Simulation summary

At the r²SCAN+rVV10+SOC level, the (101) surface of CaNi4Sn2 (space group I4/mcm) (5.4 Å film) (remark: doubtful: it includes the strain energy of another functional's geometry) shows a surface energy σ of 1.48 J/m^2.
At the DFT-HSE06 level, the Nb2Ti(100) surface (space group I4/mmm) (11.4 Å thick film) (remark: doubtful: it includes the strain energy of another functional's geometry) shows a surface energy σ of 2.01 J/m^2.
According to CHGNet 0.3.0 (machine-learned potential), the (10-10) surface of Cs2LiCrBr6 (space group P-3m1) (12.9 Å film) has a surface energy σ of 0.04 J/m^2.
At the DFT-r2SCAN level, the SnTi2(10-10) surface (space group P63/mmc) (16.3 Å thick film) shows a surface energy σ of 1.79 J/m^2.
At the DFT-PBEsol level, the Ru2CeP2(100) surface (space group I4/mmm) (8.0 Å thick film) shows a surface energy σ of 1.81 J/m^2.
According to BEEF-vdW, the Ti5GeSb2(101) surface (space group I4/mcm) (4.6 Å thick film) (remark: doubtful: it includes the strain energy of another functional's geometry) has a surface energy σ of 1.34 J/m^2.
According to DFT-r2SCAN, the IrCuLaGe2(100) surface (space group I-4m2) (6.3 Å thick film) has a surface energy σ of 1.23 J/m^2.
According to DFT-PBEsol, the AcCN2F(010) surface (space group P21/m) (10.3 Å thick film) has a surface energy σ of 0.72 J/m^2.